Computed values

formula, space group, functional, mean atomic volume [Å3/atom]
PbSi2C3, P3m1, r2SCAN meta-GGA, 12.8